First-principles data

Ba$_2$BiNbO$_6$ in Pmm2, orthorhombic by DFT-PBEsol => E$_f$ -2.5 eV/atom
Ge$_2$InGaTe$_5$ in P3m1, trigonal by DFT-PBEsol (remark: doubtful: it includes the strain energy of another functional's geometry) => E$_f$ -0.2 eV/atom